Calculated properties

When the (010) surface of MgMnBi2S4Cl2 (space group C2/m) (7.7 Å film) is calculated with PBEsol+DMFT (remark: not the ground state), the largest paramagnetic-state d-shell local moment at long times is 4.819 Bohr magnetons and the maximum instantaneous local moment of a d shell is 4.838 Bohr magnetons.

When a neutral Ca vacancy in Ca3NTe (space group Pm-3m) (40-atom cell, from the pure elements) is calculated with MACE-MPA-0 (machine-learned potential), the E$_{f}$ is 0.0 eV.

We ran r2SCAN on Ge$_{2}$LuSc (space group Pm, No. 6) and found that its ρ is 7.566 g/cm^3, its avg. NN distance r$_{NN}$ is 2.727 Å, its Sc–neighbour distance averaged over the 7 closest atoms is 2.908 Å and its Lu–neighbour distance averaged over the 7 closest atoms is 2.910 Å.

When a niobium substitutional on molybdenum (Nb$_{\mathrm{Mo}}$) in A15 GeMo$_{3}$ (space group Pm-3n, No. 223) (1 out of 24) is calculated with r2SCAN, the DOS within ~0.4 eV of E$_{F}$ is 0.477 states/eV per atom.

When MgZn3Se2Te2 (space group Cm) is calculated with HSE06, the calculated widest band gap in the vicinity of the Fermi level is 1.480 eV and the calculated gap between the highest occupied and lowest unoccupied levels is 1.480 eV.

We ran r2SCAN on a selenium substitutional on phosphorus (Se$_{\mathrm{P}}$) in IrPTe (space group Pca2$_{1}$, No. 29) (1 out of 8) and found that its lattice constant a is 6.090 Å, its lattice parameter b is 6.116 Å, its lattice constant c is 6.078 Å, its average distance from the dopant site to its 4 nearest neighbors is 2.529 Å and its change in average atomic volume is 1.040 %.

When Zr substituting for Y in Y2MnS4 (space group I41/amd) (1 in 8) is calculated with PBEsol+DMFT, the largest paramagnetic-state d-shell local moment at long times is 4.779 Bohr magnetons and the maximum instantaneous local moment of a d shell is 4.803 Bohr magnetons.

We ran HSE06 on Sc8Ir2CuAu3In2 (space group Pm) and found that its volume is 19 Å³/atom.

When the Cu$_{2}$GaZr(110) surface (space group Fm-3m, No. 225) (t$_{film}$ = 8.7 Å) is calculated with LDA (remark: doubtful: it includes the strain energy of another functional's geometry), the surface formation energy is 1.9 J m-2.

When Se$_{4}$VZr (space group P2$_{1}$, No. 4) is calculated with optB88-vdW, the DOS within ~0.4 eV of E$_{F}$ is 0.384 states/eV per atom, the spin polarisation near the Fermi level is 68.16 % and the largest single-site spin moment (m$_{max}$) is 1.239 Bohr magnetons.

We ran SOGGA on a lithium substitutional on copper (Li$_{\mathrm{Cu}}$) in Cu$_{2}$LaO$_{4}$Sb$_{2}$Se$_{2}$ (space group I4/mmm, No. 139) (1 out of 8) and found that its DOS within ~0.4 eV of E$_{F}$ is 0.273 states/eV per atom.

We ran PBEsol on As$_{2}$Ni$_{2}$O$_{8}$Sr (space group R-3, No. 148) and found that its largest single-site spin moment (m$_{max}$) is 1.563 Bohr magnetons.